Formula, Symmetry, Case, Theory, Remark, Result, experimental value
Ga4SeS3, P3m1, -2.4% (0001) biaxial strain, r2SCAN+D3(BJ), -, E(ε) − E(0) 12.61 meV per atom; half-trace of the in-plane stress tensor (compression negative) -3.802 GPa, -
HgO, P3221, -, PBE+D3(BJ), -, lattice parameter a 3.663 Å; length of lattice vector c 8.837 Å; mass density 10.51 g/cm3, "a = 3.577, c = 8.681 Å (trigonal), density = 11.14 g/cm³ (trigonal)"
PdNi, P-3m1, -3% (0001) biaxial strain, PBEsol, -, average volume per atom 12.3 Å^3/atom, -
HfTiSiGeO8, I-4m2, -, PBEsol, doubtful, electron band mass 2.84 m0, -
Y2SnSiO7, Cm, -, PBE, doubtful, mh* (harmonic average over directions) 3.664 m0, -
BiTiO3, R3m, -, TPSS, -, calculated band gap Eg 0.00 eV, -
SnPt3S2Se6, -, "sheet, +0.8% uniaxial strain along a shortest lattice vector", RPBE, -, conduction band minimum below the vacuum level 4.34 eV, -
NbWMo2Se8, P3m1, under 4 GPa pressure, GFN1-xTB (tight binding), -, DOS within ~0.4 eV of EF 0.289 states/eV per atom, -